Si, Zn-As pair (ZnSi–AsSi), ground-state structure at each charge state q by r2SCAN -> relaxation volume of the defect with charge 0 3.7 Å^3, biaxial strain coefficient of the defect formation energy ((001) plane, tensile positive), lowest value over all orientations, charge state 0 -60 meV/%, maximum dE_f/dε over defect orientations for biaxial tensile strain in the (001) plane, charge state 0 -13 meV/%, minimum ∂E_form/∂ε over orientations, uniaxial tension along [110] with lateral relaxation, charge state 0 -43 meV/%, strain derivative of the defect formation energy for uniaxial stress along [110] (tensile strain positive), charge state 0, maximum over defect orientations 20 meV/%
wurtzite AlN (space group P63mc), Ge on Al's site next to O on N's site, in its lowest form at each charge by DD-r²SCAN (remark: the pair may not be bound; not checked against measurements) -> defect relaxation volume in charge state +2 at E_F = E_VBM 0.7 Å^3, Ω_rel for q = +2 with E_F at the conduction-band minimum 14.7 Å^3, rate of change of the formation energy with equibiaxial tensile strain in (001), charge +2, Fermi level at the top of the valence band 196 meV/%, strain derivative of the defect formation energy under uniaxial tension along [100], charge state +2, Fermi level at the VBM 70 meV/%
ZrSiO₄ (space group #141), La atom occupying a Zr lattice site (LaZr), ground-state structure at each charge state q by DD-r²SCAN (remark: not checked against measurements) -> defect relaxation volume in charge state +1 at E_F = E_VBM 19.2 Å^3, Ω_rel for q = +1 with E_F at the conduction-band minimum 23.5 Å^3
alpha-Al₂O₃ (space group #167), Ru interstitial (Ruᵢ), at the lowest point of the migration energy curve by PBEsol (remark: not checked against measurements) -> defect relaxation volume in charge state +2 at E_F = E_VBM 15.4 Å^3, Ω_rel for q = +2 with E_F at the conduction-band minimum 31.8 Å^3
monoclinic ZrO2 (space group P21/c), vacancy of O next to interstitial H, in its lowest form at each charge by HSE06 (remark: not checked against measurements) -> defect relaxation volume in charge state -2 at E_F = E_VBM 1.7 Å^3, Ω_rel for q = -2 with E_F at the conduction-band minimum 2.9 Å^3
Ge (space group Fd-3m), Sn on Ge's site at the coherent twin boundary on (111), charge 0 by r²SCAN (VASP) -> ΔV_rel at a site remote from the fault plane 10.8 Å^3
CuAu-I ordered In₀.₅Ga₀.₅As, Ni interstitial (Niᵢ), alloy with ordered site occupancies, in the most stable geometry found along its diffusion pathway by PBEsol (remark: a rival form or path lies close; not checked against measurements) -> relaxation volume of the defect with charge 0 6.9 Å^3
orthorhombic NiSi (space group #62), vacancy-Ge pair (VSi–GeSi), at the lowest point of the migration energy curve by RPBE (remark: a rival form or path lies close; not checked against measurements) -> Ω_rel -1.1 Å^3
C (space group #227), He interstitial (Heᵢ), at the lowest point of the migration energy curve by PBEsol (remark: the same calculation in r2SCAN missed its lab check) -> relaxation volume of the defect with charge 0 4.1 Å^3
Nb, Pt–vacancy pair (VNb–PtNb), at the lowest point of the migration energy curve by RPBE (remark: the same calculation in PBEsol missed its lab check) -> Ω_rel -11.7 Å^3
Ta (space group #229), substitutional Au (AuTa) by r2SCAN -> ΔV_rel, 216-site supercell -2.0 Å^3, shortest defect–Ta distance 2.90 angstrom, Bader charge of the Au defect atom -1.64 e
B2 AlNi, Ta atom occupying an Al lattice site (TaAl) by r2SCAN (remark: not checked against measurements) -> Ω_rel 6.9 Å^3, rate of change of formation energy with (001) in-plane biaxial tensile strain -54 meV/%, ∂E_form/∂ε for [100] uniaxial loading with free lateral relaxation, tensile strain positive -17 meV/%
Au, O interstitial (Oᵢ), at the lowest point of the migration energy curve by RPBE (remark: the same calculation in PBEsol missed its lab check) -> Ω_rel 15.9 Å^3
HfSiO₄ (space group #141), vacancy-P pair (VO–PSi), ground-state structure at each charge state q by DD-r²SCAN (remark: not checked against measurements) -> defect relaxation volume in charge state -1 at E_F = E_VBM 1.2 Å^3, Ω_rel for q = -1 with E_F at the conduction-band minimum -2.7 Å^3, rate of change of the formation energy with equibiaxial tensile strain in (001), charge -1, Fermi level at the top of the valence band -6 meV/%, strain sensitivity of the defect formation energy under [100] uniaxial tensile stress, signed minimum over orientations (q = -1, Fermi level at VBM) -3 meV/%, max. dE_f/dε over orientations (uniaxial stress ∥ [100], tensile ε > 0, q = -1, E_F = E_VBM) -2 meV/%
monoclinic HfO2 (space group P21/c), vacancy of O next to a vacancy of O, in its lowest form at each charge by HSE06 (remark: not checked against measurements) -> defect relaxation volume in charge state -1 at E_F = E_VBM -2.2 Å^3, Ω_rel for q = -1 with E_F at the conduction-band minimum -2.2 Å^3
α-MoSi2 (space group I4/mmm), Li on Mo's site by RPBE (remark: not checked against measurements) -> Ω_rel 1.3 Å^3, rate of change of formation energy with (001) in-plane biaxial tensile strain -26 meV/%, ∂E_form/∂ε for [100] uniaxial loading with free lateral relaxation, tensile strain positive -10 meV/%